As4 Fe1 (space group C2/m) by SevenNet-l3i5 (machine-learned potential) => VRH shear modulus G 40.30 GPa, E_VRH 109.1 GPa, Poisson's ratio from the Hill-averaged bulk and shear moduli 0.354, longitudinal sound velocity v_l (polycrystalline) 5.301 km s⁻¹, isotropic aggregate V_S 2.521 km s⁻¹, Debye temperature Θ_D from the average sound velocity 318.5 K
Cu2BSe3 (space group Cmc21), (100) surface, 5.5 Å film by BEEF-vdW (remark: doubtful: it includes the strain energy of another functional's geometry) => surface energy 0.33 J m⁻²
F6 Li1 Pd1 Rb1 (112̄0) (space group P312), 7.9 Å film by HSE12s (remark: doubtful: it includes the strain energy of another functional's geometry) => surface energy 0.90 J m⁻²
Fe2PtPdNi2 (space group P4/mmm) by r2SCAN => net magnetic moment μ 1.37 μ_B/atom